We ran r2SCAN+rVV10 on the band of the C-C stretch of CH bonded to two C and Hf (the lower in wavenumber of 2 such; 2 modes per cell) at the reacting site after the step O-H* + HfCp2Me2 → O-Hf(C5H5)2Me* + CH4 on (101) surface of α-cristobalite SiO2 with 4.9 Q³ silanols/nm² (1.6 nm² cell) (remark: not checked against measurements; the product may have lower forms) and found that its out-of-plane IR intensity per cell is 1.3 km/mol.